DFT results

polar orthorhombic (Pca21) ZrO2 with Ca on 3.12% of the cation sites and compensating vacancies on 1.56% of the O sites (clamped to the polar phase's (001) plane at +1% biaxial strain, in its own lowest orientation, one quasi-random Zr31CaO63 cell) was studied in r²SCAN+rVV10, where its Q_Bader(Ca), mean equals 1.58 e, its Q_Bader(Zr), mean equals 2.69 e and its Q_Bader(O), mean equals -1.35 e.